DFT results

ωB97M-V//r2SCAN+rVV10 predicts that AlEt2Cl adsorbed on hydroxylated α-Al2O3(0001), with 15.3 bridging OH per nm² (coverage 0.73 per nm², intact) (remark: not checked against measurements; counts from the monomer, though the vapour can be largely dimers) has an adsorption energy (negative if bound) of -2.07 eV.
r2SCAN+rVV10 gives AlMe3 adsorbed on α-quartz SiO2(10-10) with 7.6 vicinal silanols per nm² (coverage 0.76 per nm², intact) (remark: this method missed its lab check; counts from the monomer, though the vapour can be largely dimers) an adsorption energy (negative if bound) of -1.15 eV.
HSE06-D3//r2SCAN+rVV10 gives Hf(MeCp)2Me(OMe) adsorbed on amorphous HfO2 with 6.7 OH per nm² (coverage 0.42 per nm², intact) (remark: not checked against measurements; one small patch, and a learned potential made the glass) an adsorption energy (negative if bound) of -1.74 eV.
CCSD(T)-corrected RPA+rSE//r2SCAN+rVV10 predicts that NH3 adsorbed on Si(100)-(2×1), with one H on each dimer atom (coverage 0.85 per nm², intact) (remark: not checked against measurements) has an adsorption energy (negative if bound) of -0.25 eV.